Calculated properties

compound	space group	system	experiment	functional	result
D019 WIr3	-	-	-	DFT (r2SCAN)	theoretical density 21.86 g/cm³; energy relative to competing phases -65 meV/atom; cohesive energy (E_coh) 7.70 eV/atom; electronic DOS g(EF) 0.50 per eV per atom
Ta4GaSi	P4/nbm	-	-	DFT (r2SCAN)	theoretical density 13.87 g/cm³; energy relative to competing phases 23 meV/atom; cohesive energy (E_coh) 7.01 eV/atom; electronic DOS g(EF) 0.50 per eV per atom
alumotantite (aluminum tantalate)	-	-	density 7.47 g/cm³ (alumotantite)	DFT (r2SCAN)	theoretical density 7.52 g/cm³; energy relative to competing phases -28 meV/atom; cohesive energy (E_coh) 7.01 eV/atom
Li2SrGeS4	I-42m	-	density 3.027 g/cm³ (tetragonal, calculated from X-ray cell)	DFT (r2SCAN)	theoretical density 2.98 g/cm³; energy relative to competing phases -40 meV/atom; cohesive energy (E_coh) 4.02 eV/atom
K4MgCl6	R-3c	-	-	DFT (r2SCAN)	theoretical density 2.13 g/cm³; energy relative to competing phases -6 meV/atom; cohesive energy (E_coh) 3.41 eV/atom
barium monosilicide	Cmcm	-	density 4.433 g/cm³ (X-ray)	r2SCAN+rVV10	theoretical density 4.42 g/cm³; energy relative to competing phases -28 meV/atom; cohesive energy (E_coh) 4.07 eV/atom; electronic DOS g(EF) 0.25 per eV per atom
IrPt5	C2/m	-	-	DFT (r2SCAN)	theoretical density 21.39 g/cm³; energy relative to competing phases 40 meV/atom; cohesive energy (E_coh) 5.88 eV/atom; electronic DOS g(EF) 1.53 per eV per atom
cobalt triphosphide	Im-3	-	density 4.41 g/cm³ (skutterudite, 298 K, X-ray density)	r2SCAN+rVV10	theoretical density 4.46 g/cm³; cohesive energy (E_coh) 4.43 eV/atom; electronic DOS g(EF) 0.014 per eV per atom
PdCu2	P-3m1	-	-	DFT (r2SCAN)	theoretical density 10.11 g/cm³; energy relative to competing phases 64 meV/atom; cohesive energy (E_coh) 4.01 eV/atom; electronic DOS g(EF) 0.40 per eV per atom
Mg3PuN4	P2/c	-	-	DFT (r2SCAN)	theoretical density 6.83 g/cm³; energy relative to competing phases 43 meV/atom; cohesive energy (E_coh) 4.48 eV/atom
Bi2SeS2	Pnma	no spin	-	DFT (r2SCAN)	theoretical density 6.68 g/cm³; cohesive energy (E_coh) 3.00 eV/atom
Sb2TeS2	Pnma	-	-	r2SCAN+rVV10	theoretical density 4.93 g/cm³; energy relative to competing phases 30 meV/atom; cohesive energy (E_coh) 3.07 eV/atom
SrCu4Sn2	I4/mcm	-	-	DFT (r2SCAN)	theoretical density 7.43 g/cm³; energy relative to competing phases 34 meV/atom; cohesive energy (E_coh) 3.63 eV/atom; electronic DOS g(EF) 0.29 per eV per atom
AgAsS	Pnma	-	-	DFT (r2SCAN)	theoretical density 5.08 g/cm³; energy relative to competing phases 17 meV/atom; cohesive energy (E_coh) 3.02 eV/atom
Hf24Ge7O60(CO4)	P-42m	-	-	DFT (r2SCAN)	theoretical density 9.41 g/cm³; energy relative to competing phases 38 meV/atom; cohesive energy (E_coh) 7.11 eV/atom
Cu16Al15SbSe16S16	P1	no spin	-	r2SCANh	theoretical density 4.27 g/cm³
C15 YRh2	-	-	-	DFT (r2SCAN)	theoretical density 9.29 g/cm³; energy relative to competing phases -84 meV/atom; cohesive energy (E_coh) 5.77 eV/atom; electronic DOS g(EF) 0.48 per eV per atom
Ba2AsBr	R-3m	-	-	DFT (r2SCAN)	theoretical density 4.57 g/cm³; energy relative to competing phases -59 meV/atom; cohesive energy (E_coh) 3.96 eV/atom
SbAsTe3	C2/m	-	-	r2SCAN+rVV10	theoretical density 6.12 g/cm³; energy relative to competing phases 16 meV/atom; cohesive energy (E_coh) 2.73 eV/atom
TaW3B4	Pmm2	-	-	DFT (r2SCAN)	theoretical density 15.26 g/cm³; energy relative to competing phases 11 meV/atom; cohesive energy (E_coh) 7.58 eV/atom; electronic DOS g(EF) 0.31 per eV per atom
CaNiN	P42/mmc	-	-	DFT (r2SCAN)	theoretical density 4.28 g/cm³; cohesive energy (E_coh) 4.60 eV/atom
Li60BiTa11O60	C2/m	-	-	DFT (r2SCAN)	theoretical density 4.61 g/cm³; energy relative to competing phases 5 meV/atom; cohesive energy (E_coh) 5.14 eV/atom
Co(H2PO2)Cl·H2O	Pbca	-	-	DFT (r2SCAN)	theoretical density 2.55 g/cm³; energy relative to competing phases 72 meV/atom; cohesive energy (E_coh) 3.83 eV/atom
AgHC2O2	P2_1/c	-	-	r2SCAN+rVV10	theoretical density 4.31 g/cm³; energy relative to competing phases 246 meV/atom; cohesive energy (E_coh) 4.98 eV/atom